Computed values

We ran TASK on a Si vacancy with added 2 H near the interface of SiO2 on the polar faces of 4H-SiC (distance from interface 1 0.7 Å, within 4H-SiC, (0001) Si-face in contact with SiO₂) (remark: one site in one model; shallow levels aren't counted; a broken-symmetry spin state) and found that its stable charge state at the VBM of 4H-SiC is 0.00 e and its lowest-formation-energy charge state at the 4H-SiC conduction band minimum is -2 e.